Calculations on Al grain-boundary diffusion in the (11-24)[1-100] symmetric tilt GB of HCP Ru with RPBE (remark: the same calculation in r2SCAN missed its lab check) yield an activation energy Q for diffusion parallel to [1-100], incl. any defect formation of 2.58 eV, an activation energy Q for diffusion parallel to [22-4-3], incl. any defect formation of 2.24 eV, an activation energy difference relative to bulk diffusion, along the easiest direction of -2.19 eV and a Q_gb,min − Q_bulk + E_seg of -2.69 eV.

Calculations on O diffusion along the Σ3 (112)[1-10] symmetric tilt grain boundary in fcc Ir with r2SCAN (remark: this method missed its lab check) yield an activation energy Q for diffusion parallel to [1-10], incl. any defect formation of 1.17 eV, an activation energy Q for diffusion parallel to [11-1], incl. any defect formation of 1.84 eV, an activation energy difference relative to bulk diffusion, along the easiest direction of -1.69 eV and a Q_gb,min − Q_bulk + E_seg of -2.34 eV.

Calculations on diffusive transport of tantalum in the bulk of rhodium with RPBE (remark: the same calculation in r2SCAN missed its lab check) yield an E_a (diffusion, incl. any defect formation) of 3.45 eV.

Calculations on P diffusion in bulk Mo with r2SCAN (remark: this method missed its lab check) yield an E_a (diffusion, incl. any defect formation) of 4.04 eV.